With RPBE on rescaled r2SCAN geometries, we obtain for C at a vacancy trap on the V sublattice of V2N (No. 162) (6 V around C, host N atoms off their lattice positions, vacancy creation counted, references diamond and pure V) (remark: not checked against measurements; a site further from the vacancy may bind it more) a dissolution energy neglecting zero-point vibrations of 2.41 eV.
Calculations on gold in an interstitial position in Mo2C (No. 60) with RPBE on r2SCAN geometries (remark: not checked against measurements) yield a dissolution energy of Au, referenced to bulk Au of 6.69 eV.
With r2SCAN meta-GGA, we obtain for a palladium-on-hafnium substitution in HfN (No. 225) (remark: not checked against measurements) a defect formation energy of dissolved Pd, chemical potentials fixed by bulk Pd and bulk Hf of 3.54 eV.
With RPBE on rescaled r2SCAN geometries, we obtain for bromine in an interstitial position in MoN (No. 62) (lowest-energy site, Br referenced to gas-phase Br2) (remark: not checked against measurements; the defect's cell may have distorted, which slightly raises its energy; the small cell strains the interstitial, raising its energy) a dissolution energy neglecting zero-point vibrations of 8.02 eV and a zero-point-corrected dissolution energy (zero-point term from r²SCAN) of 8.06 eV.
Calculations on a vanadium-on-aluminum substitution in CuAl2 (No. 140) (rich limits from the elemental reference phases or the onset of spontaneous vacancy formation, neglecting secondary compound phases) with r2SCAN meta-GGA (remark: not checked against measurements) yield a V impurity formation energy in the Cu-rich limit, referenced to bulk V of 0.04 eV and a V impurity formation energy in the Al-rich limit, referenced to bulk V of 0.28 eV.
With r2SCAN meta-GGA, we obtain for S at a vacancy trap on the Al sublattice of TiAl3 (No. 139) (most favorable of the nonequivalent Al sites, S surrounded by 4 Ti and 8 Al, counting the cost of creating the vacancy, S supplied by H2S with H2 evolution, Al chemical potential from its elemental phase) (remark: not checked against measurements) a dissolution energy neglecting zero-point vibrations of 0.16 eV and a ZPE-corrected solution energy of 0.07 eV.
With HSE06 on r2SCAN geometries, we obtain for an interstitial Ag solute atom in hydrogen-containing amorphous silicon nitride (SiN:H, 20% H) (q = +2 e, Fermi level in mid-gap, arithmetic mean over the global-minimum sites of the cells) (remark: not checked against measurements; the glass is a bond-switching model; charge or spin leaves the guest in some cells; the glass settled further in some cells; the guest binds to a flaw of the glass in some cells) a solution energy relative to a free Ag atom of 1.64 eV.
With r2SCAN meta-GGA, we obtain for C at a vacancy trap on the Si sublattice of NbSi2 (No. 180) (C 3-fold coordinated to Si, vacancy creation included, C from CH4 precursor giving off H2, Si removed to its elemental phase) (remark: not checked against measurements) a dissolution energy neglecting zero-point vibrations of 4.69 eV and a ZPE-corrected solution energy of 4.12 eV.
With RPBE on r2SCAN geometries, we obtain for Na on Al's site in AuAl2 (Fm-3m) (remark: not checked against measurements) a defect formation energy of dissolved Na, chemical potentials fixed by bulk Na and bulk Al of 1.13 eV.
With RPBE on rescaled r2SCAN geometries, we obtain for carbon in an interstitial position in WSi2 (No. 139) (lowest-energy site, C referenced to CH4 with H2 as by-product) (remark: not checked against measurements) a dissolution energy neglecting zero-point vibrations of 5.76 eV and a zero-point-corrected dissolution energy (zero-point term from r²SCAN) of 5.24 eV.
Calculations on a calcium-on-hafnium substitution in HfC (No. 225) with RPBE on r2SCAN geometries (remark: not checked against measurements) yield a defect formation energy of dissolved Ca, chemical potentials fixed by bulk Ca and bulk Hf of 4.43 eV.
Calculations on an Rh atom dissolved interstitially in amorphous La2O3 (in the 0 charge state, mean over the most stable site of each cell) with r2SCAN meta-GGA (remark: not checked against measurements; a learned potential made the glass; the glass settled further in some cells; an electronic state is unsure) yield an E_sol (ref. bulk Rh) of 1.77 eV and a solution energy relative to a free Rh atom of -3.63 eV.
With r2SCAN+rVV10 on r2SCAN geometries, we obtain for an extra W atom in amorphous SiOₓ with x = 1.5 (charge +2, Fermi level at mid-gap, mean over cells' lowest sites) (remark: not checked against measurements; the glass is a bond-switching model; the glass settled further in some cells) an E_sol (ref. bulk W) of 6.88 eV and a solution energy relative to a free W atom of -1.47 eV.
Calculations on Pt on C's site in Ti2CN (I41/amd) (an ordered alloy) with r2SCAN meta-GGA (remark: not checked against measurements) yield a defect formation energy of dissolved Pt, carbon chemical potential from diamond, Pt from its bulk of 5.04 eV.
With optB86b-vdW on r2SCAN geometries, we obtain for a hafnium-on-molybdenum substitution in Mo2N (No. 141) (remark: not checked against measurements; the host's order may not be its lowest; the perfect host can distort, which makes this less sure; may not be converged with the cell's size) a defect formation energy of dissolved Hf, chemical potentials fixed by bulk Hf and bulk Mo of -1.99 eV.
Calculations on a germanium-on-boron substitution in ZrB2 (No. 191) (rich limits from the elemental reference phases or the onset of spontaneous vacancy formation, neglecting secondary compound phases) with RPBE on r2SCAN geometries (remark: not checked against measurements; may not be converged with the cell's size) yield a Ge impurity formation energy in the Zr-rich limit, referenced to bulk Ge of 1.79 eV and a Ge impurity formation energy in the B-rich limit, referenced to bulk Ge of 3.28 eV.
With DD-PBE0 on r2SCAN geometries, we obtain for an Co atom dissolved interstitially in amorphous LaAlO3 (in the 0 charge state, mean over the most stable site of each cell) (remark: not checked against measurements; a learned potential made the glass) a solution energy relative to a free Co atom of -1.03 eV.
With PBEsol on r2SCAN geometries, we obtain for a cadmium-on-carbon substitution in Ti3SiC2 (No. 194) (remark: not checked against measurements) a defect formation energy of dissolved Cd, carbon chemical potential from diamond, Cd from its bulk of 7.21 eV.
With r2SCAN meta-GGA, we obtain for Cl at a vacancy trap on the Ir sublattice of IrSi (No. 62) (Cl with 4 Si and 1 Ir neighbors, including Ir vacancy formation, chemical potentials from gaseous Cl2 for Cl and the pure element for Ir) (remark: not checked against measurements) a dissolution energy neglecting zero-point vibrations of 3.27 eV and a ZPE-corrected solution energy of 3.31 eV.
Calculations on Ar at a vacancy trap on the N sublattice of TaN (No. 187) (Ar coordinated by 6 Ta and 8 N, vacancy formation energy included, Ar referenced to Ar gas and removed N to elemental N) with RPBE on rescaled r2SCAN geometries (remark: not checked against measurements) yield a dissolution energy neglecting zero-point vibrations of 14.06 eV and a zero-point-corrected dissolution energy (zero-point term from r²SCAN) of 14.13 eV.
With RPBE on r2SCAN geometries, we obtain for a rhenium-on-aluminum substitution in RuAl (No. 221) (remark: not checked against measurements) a defect formation energy of dissolved Re, chemical potentials fixed by bulk Re and bulk Al of 0.95 eV.
With RPBE on r2SCAN geometries, we obtain for a lanthanum-on-silicon substitution in NiSi2 (No. 225) (remark: not checked against measurements) a defect formation energy of dissolved La, chemical potentials fixed by bulk La and bulk Si of 2.53 eV.
Calculations on O at a vacancy trap on the W sublattice of WN (No. 221) (O-W coordination number 3, off-lattice host N, incl. vacancy formation, μ_O from H2O with H2 as product, μ_W from the pure element) with RPBE on rescaled r2SCAN geometries (remark: not checked against measurements) yield a dissolution energy neglecting zero-point vibrations of 2.35 eV and a zero-point-corrected dissolution energy (zero-point term from r²SCAN) of 2.14 eV.
Calculations on a rhodium-on-tantalum substitution in Ta2C (No. 164) with optB86b-vdW on r2SCAN geometries (remark: not checked against measurements) yield a defect formation energy of dissolved Rh, chemical potentials fixed by bulk Rh and bulk Ta of 1.80 eV.
With RPBE on r2SCAN geometries, we obtain for a calcium-on-tungsten substitution in W2N (No. 141) (remark: not checked against measurements; the host's order may not be its lowest) a defect formation energy of dissolved Ca, chemical potentials fixed by bulk Ca and bulk W of -0.47 eV.
Calculations on tungsten in an interstitial position in TaB2 (No. 191) with optB86b-vdW on r2SCAN geometries (remark: not checked against measurements; it pushes an atom of B off its site) yield a dissolution energy of W, referenced to bulk W of 9.96 eV.
Calculations on one N2 molecule in LaAlO3 glass (lowest-energy interstitial site of one cell, centre 1.9 Å from the nearest pristine host atom, shortest contact with the host N···O 2.63 Å) with rev-vdW-DF2 on r2SCAN+rVV10 geometries (remark: not checked against measurements; a learned potential made the glass; bonds of the glass change) yield an insertion energy (from the gas phase, negative when bound) of 0.74 eV.
Calculations on a germanium-on-silicon substitution in TiSi (No. 62) (rich limits from the elemental reference phases or the onset of spontaneous vacancy formation, neglecting secondary compound phases) with optB86b-vdW on r2SCAN geometries (remark: not checked against measurements) yield a Ge impurity formation energy in the Ti-rich limit, referenced to bulk Ge of -1.19 eV and a Ge impurity formation energy in the Si-rich limit, referenced to bulk Ge of 0.36 eV.
With RPBE on r2SCAN geometries, we obtain for Sb on Zr's site in ZrC (Fm-3m) (rich limits set by the pure elements or spontaneous vacancies, ignoring other compounds) (remark: not checked against measurements) a Sb impurity formation energy in the Zr-rich limit, referenced to bulk Sb of 5.46 eV and a Sb impurity formation energy in the C-rich limit, referenced to bulk Sb of 4.58 eV.
Calculations on an extra Cr atom in amorphous InGaZnO4 (charge +3, Fermi level at mid-gap, mean over cells' lowest sites) with HSE06 on r2SCAN geometries (remark: not checked against measurements; a learned potential made the glass) yield a solution energy relative to a free Cr atom of -7.98 eV.
Calculations on an W atom dissolved interstitially in amorphous Si3N4 (q = +3 e, Fermi level in mid-gap, arithmetic mean over the global-minimum sites of the cells) with HSE06 on r2SCAN geometries (remark: not checked against measurements; a learned potential made the glass; the guest binds to a flaw of the glass in some cells; the glass settled further in some cells) yield a solution energy relative to a free W atom of -2.88 eV.
Calculations on an Mn atom dissolved interstitially in amorphous Si2N2O (q = +1 e, Fermi level in mid-gap, arithmetic mean over the global-minimum sites of the cells) with r2SCAN+rVV10 on r2SCAN geometries (remark: not checked against measurements; a learned potential made the glass; the guest binds to a flaw of the glass in some cells) yield an E_sol (ref. bulk Mn) of 0.91 eV and a solution energy relative to a free Mn atom of -2.54 eV.